Within GGA-PBEsol, Rh3ReAs4 in Pm (+2% biaxial strain in the (001) plane, other dimensions held) is found to have a density of states within about 0.2 eV of the Fermi energy of 0.573 states/eV per atom, a strain energy of 15.87 meV per atom and an average in-plane normal stress (+ tensile, − compressive) of 7.792 GPa.
PdCuIn2Bi4 in P3m1, no. 156 was studied in PET-OMat-S (machine-learned potential), where its compression modulus equals 50 GPa.